Calculated properties

SrPtGa6 (P4/mmm) / DFT (r2SCAN) / a-axis lattice constant 4.388 Å / c 8.071 Å / ρ 7.493 g cm⁻³ / nearest-neighbor distance averaged over all atoms 2.651 Å